DFT results

Crystal & Symmetry & Case & Theory & Result \\
\hline
Ti$_{4}$TaRu$_{3}$Cu$_{2}$ intermetallic & Cm, No. 8 & neutral copper antisite on the ruthenium site (site 1 of 3), 30-atom cell & hybrid DFT (HSE06) & electronic density of states near the Fermi level (within about 0.4 eV) 0.465 states/eV per atom \\
BaRu$_{2}$BP & I4mm, No. 107 & neutral oxygen interstitial defect, 25-atom cell & N12 & electronic density of states near the Fermi level (within about 0.4 eV) 0.308 states/eV per atom \\
Ba$_{2}$CaLa$_{3}$Ge$_{3}$Sn$_{3}$ & C2, No. 5 & - & DFT (r2SCAN) & electronic density of states near the Fermi level (within about 0.4 eV) 0.676 states/eV per atom; mixing energy relative to CaLaGeSn and BaLaGeSn in the Amm2 structure 14.28 meV per atom \\
HfNbNiGe2 & C2/m & - & DFT (r2SCAN) & electronic density of states near the Fermi level (within about 0.4 eV) 0.475 states/eV per atom \\
Sr7Ag3 & P63mc & Li substituting for Ag, 16.7% Li & DFT (LDA) & electronic density of states near the Fermi level (within about 0.4 eV) 0.940 states/eV per atom \\
Sc$_{4}$BiAsSe$_{2}$ & P2/m, No. 10 & neutral arsenic vacancy, 32-atom cell & DFT (LDA) & electronic density of states near the Fermi level (within about 0.4 eV) 0.539 states/eV per atom \\
FePd$_{6}$Al intermetallic & P4/mmm, No. 123 & neutral aluminum antisite on the iron site, 32-atom cell & DFT (PBEsol) & electronic density of states near the Fermi level (within about 0.4 eV) 0.782 states/eV per atom; spin polarization around the Fermi energy -6.59 %; cell spin magnetic moment 12.66 Bohr magnetons; largest single-site spin moment (m$_{max}$) 3.307 Bohr magnetons \\
Sc$_{3}$AuIn$_{2}$ intermetallic & P4/mmm, No. 123 & zinc-for-indium substitution, 1 in 8 & DFT (PBEsol) & electronic density of states near the Fermi level (within about 0.4 eV) 0.835 states/eV per atom \\
Hf$_{3}$Ru$_{4}$Al intermetallic & R-3m, No. 166 & neutral ruthenium vacancy (14-fold site), 32-atom cell & hybrid DFT (HSE06) & electronic density of states near the Fermi level (within about 0.4 eV) 0.332 states/eV per atom \\
A15 V$_{3}$Al & - & - & rMS-RPBEl & electronic density of states near the Fermi level (within about 0.4 eV) 1.440 states/eV per atom \\
Nb$_{6}$FeSn intermetallic & Pm-3, No. 200 & - & DFT (r2SCAN) & electronic density of states near the Fermi level (within about 0.4 eV) 0.983 states/eV per atom \\
beta-MoGe$_{2}$ & - & cadmium-for-germanium substitution, 25% Cd & DFT (PBEsol) & electronic density of states near the Fermi level (within about 0.4 eV) 0.567 states/eV per atom \\